Calculated properties

Compound  Space group  System  Functional  Remark  Result
As$_{2}$Se$_{3}$  C2/m, No. 12  B substitutional on Se, Wyckoff position 4i, 3-fold coordinated by As, average bond length 2.59 Å  r2SCAN+rVV10  this charge state isn't settled  r$_{min}$(B–Se), charge state q = +1 1.91 Å; off-center distance of the B dopant, charge state +1 0.52 Å; r$_{min}$(B–Se), charge state q = -2 1.96 Å; off-center distance of the B dopant, charge state -2 0.47 Å
initially clean Al(110) after adsorption of 2.2 Br atoms per nm²  -  reaction 1/2 Br2(g) → Br(surface), 0.90 nm² slab cell  rev-vdW-DF2//r2SCAN+rVV10  r2SCAN+rVV10 missed its lab check  average ΔE of reaction over the coverage range from zero to the present coverage -2.01 eV; avg. reaction energy, initial coverage 1.1 nm⁻², final coverage as stated -2.00 eV
a-InGaZnO$_{4}$ obtained at a quenching rate of 270 K ps⁻¹  -  In atom (bonded to 6 O at 2.04 to 2.36 Å), pristine, quenched model 5  r2SCAN with semicore states  such values missed their lab check, which had only other elements; a learned potential made the glass  QCC C_Q for In-115 -156 MHz
gaseous trimethylantimony (SbMe3)  -  Sb atom (bonded to 3 C), isolated gas-phase molecule  PBEsol ΔSCF on r2SCAN+rVV10 geometries  its lab check passed, but lacked some of these elements; its calibration, in a metal, may not carry over  Sb 3d5/2 XPS binding energy on the vacuum scale with single-line experimental calibration 534.43 eV
CuAl  C2/m, No. 12  Co substitutional on Cu, Cu(4i) site with d$_{NN}$ = 2.38 Å (to Al), cell angle β = 125°  LAK + defect scattering theory  not checked against measurements  average residual resistivity per at.% over crystal directions, dilute limit 5.10 μΩ cm per at.%
ZrB$_{2}$  P6/mmm, No. 191  Co substitutional on B, rich conditions defined by equilibrium with the elemental solids or by vacancy formation energies falling to zero, other intermetallic or compound phases disregarded  DFT (r2SCAN)  not checked against measurements; may not be converged with the cell's size  Co impurity formation energy in the Zr-rich limit, referenced to bulk Co 1.38 eV; Co impurity formation energy in the B-rich limit, referenced to bulk Co 2.98 eV
CH$_{4}$* → CH$_{3}$* + H* on the Si-terminated NiSi$_{2}$(111) surface  -  -  r2SCAN+rVV10//rev-vdW-DF2  not checked against measurements  energy change of the surface reaction, each species adsorbed on its own -0.65 eV
HfZrO$_{4}$  Pc, No. 7  Ga–H complex (Ga$_\text{Hf}$–H$_\text{i}$), polar orthorhombic phase, Hf and Zr in alternate (001) planes, charge -2, atom: Hf with 1 H at 1.98 Å and 7 O at 2.06 to 2.47 Å, 2.0 Å from the defect  r2SCAN ΔSCF  such values missed their lab check, which had only other elements; the frozen core may make Hf's shifts 10 to 20% too large  Hf 4f core-level shift (CLS) referenced to the ideal bulk crystal -0.44 eV; initial-state contribution to the Hf 4f core-level shift relative to the perfect crystal -0.28 eV; core-hole screening component of the hafnium 4f XPS chemical shift vs. the defect-free crystal -0.16 eV
a-In$_{2}$O$_{3}$  -  O atom (bonded to 3 In; to 4 In without the defect; 3.86 Å from the defect) at interstitial H (charge -1; as a hydroxyl; nearest metals In at 2.6 Å, In at 2.7 Å, In at 2.8 Å, In at 2.9 Å and In at 2.9 Å)  HSE06 on r2SCAN geometries  such values missed their lab check; a learned potential made the glass; it may ionize in a larger cell; metals trap two of the electrons, and in HSE06 such forms are almost never as stable as charge +1; includes a lasting rearrangement of the glass  electric quadrupole coupling constant C_Q of the O-17 nucleus 2.59 MHz
bare TiN(100) slab  -  2,2,6,6-tetramethyl-3,5-heptanedione (enol) adsorbed, in-plane cell area 1.78 nm²  optB88-vdW//r2SCAN+rVV10  not checked against measurements  molecular E$_{ads}$, negative for exothermic adsorption -2.16 eV
alpha-cristobalite SiO$_{2}$ (101) surface carrying 4.9 × 10¹⁴ single silanols/cm²  -  band of the twist of CH2 bonded to C and Si (mixed with the rock of CH3 bonded to C; the lower in wavenumber of 2 such; one mode per cell) at the reacting site after the step O-H* + Si(nPr)Cl3 → O-Si(nPr)Cl2* + HCl, 1.6 nm² per periodic cell  r2SCAN+rVV10  not checked against measurements; the product may have lower forms  infrared intensity per cell for polarization perpendicular to the surface 1.3 km/mol
bare Mo(110) surface  -  reaction BuPO3H2 → PC4H11O2* + O* (BuPO3H2 = butylphosphonic acid), at a gas pressure of 10 Pa, in a 1.12 nm² simulation cell  transition-state theory on r2SCAN+rVV10  this method missed its lab check on sticking probabilities; with estimated vibrations  log₁₀ of the Arrhenius prefactor for the surface reaction starting from the adsorbed state, in s⁻¹, at 250 °C 12.9; log10(k/s⁻¹) from the adsorbed state at 250 °C 5.2